Q: What does TPSSh give for Ag6RbCsTe4 [C2/m, #12]?
A: The calculated band gap is 2.63 eV.

Q: What does hybrid DFT (HSE06) give for CuSc2Ge3 [P-6m2, #187]?
A: The calculated band gap is 0.00 eV.

Q: What does r2SCAN0 give for Sn4Mg3GeO8 [Pm, #6] (at 1.5 gigapascals)?
A: The calculated band gap is 1.82 eV.

Task: estimate the hybrid DFT (HSE06) result for InCr2VB4 [Pmmm, #47].
Answer: calculated band gap 0.00 eV

Task: estimate the hybrid DFT (HSE06) result for BiScO3 [Cc, #9] (+0.75% uniaxial strain parallel to [001]).
Answer: calculated band gap 3.80 eV

Task: estimate the DD-r2SCANH result for TaLaO4 [Pbca, #61].
Answer: calculated band gap 4.90 eV

Task: estimate the hybrid DFT (HSE06) result for Cu2USr2S5 [C2/m, #12] (+1% uniaxial strain parallel to [001]).
Answer: calculated band gap 1.50 eV

Q: What does r2SCAN+rVV10 give for Al3Cu8CoTi4 [P4/mmm, #123]?
A: The calculated band gap is 0.00 eV.

Q: What does MS0 give for Ce2O2Cl5 [Cmmm] (-1.5% biaxial strain in the (010) plane)?
A: The calculated band gap is 0.00 eV.

Task: estimate the hybrid DFT (HSE06) result for Ni8Gd2SiGe [Immm, #71].
Answer: calculated band gap 0.00 eV

Task: estimate the r2SCAN+rVV10 result for CH8N4O4S [P-1, #2] (at 1 gigapascals).
Answer: calculated band gap 5.83 eV

Q: What does DFT (PBEsol) give for Ag7Al [P-1]?
A: The calculated band gap is 0.00 eV.

Task: estimate the hybrid DFT (HSE06) result for Cr4SbP7 [P1, #1].
Answer: calculated band gap 0.00 eV

Q: What does HSE06+D3(BJ) give for C10H2Cl2O2S2 [P2_1/c, #14]?
A: The calculated band gap is 1.53 eV.

Q: What does HSE12 give for W18O49 [P2/m]?
A: The calculated band gap is 0.00 eV.

Q: What does hybrid DFT (HSE06) give for NiFeCu2Zr8 [P422, #89] (sheared by +1.8% between the [001] and [110] axes)?
A: The calculated band gap is 0.00 eV.

Q: What does DFT (r2SCAN) give for Ti5Mg3 [Cmmm]?
A: The calculated band gap is 0.00 eV.

Q: What does r2SCAN+rVV10 give for PtHf4Se6Te4 [P3m1, #156]?
A: The calculated band gap is 0.00 eV.

Q: What does hybrid DFT (HSE06) give for AlInLi2SSe3 [P1, #1]?
A: The calculated band gap is 3.38 eV.

Task: estimate the DFT (PBEsol) result for GaAgLa [P6_3/mmc, #194].
Answer: calculated band gap 0.00 eV

Q: What does DD-r2SCANH give for MnCaTeSO8 [P3m1, #156]?
A: The calculated band gap is 4.69 eV.

Task: estimate the TASK result for CuInSTe [R3m].
Answer: calculated band gap 0.00 eV

Task: estimate the HSE06+D3 result for HI3 [P2_1/m, #11] (at 1.5 gigapascals).
Answer: calculated band gap 1.39 eV

Task: estimate the r2SCAN+rVV10 result for Pt3ZrSr2Sb4 [P-4m2, #115] (ε_biax = +2.4% in the (001) plane).
Answer: calculated band gap 0.00 eV